formula  space group  method  formation energy from the elements [eV atom⁻¹]
trigonal Sc₂Be₂₄C₉N₆  #162  r2SCAN  -0.64
trigonal PdZr₄Te₈  #164  r2SCAN  -0.98
monoclinic Al₅Mo₇N₁₄  #8  r2SCAN  -0.94
rhombohedral ScMg₄Rh₄Ga  #166  r2SCAN  -0.58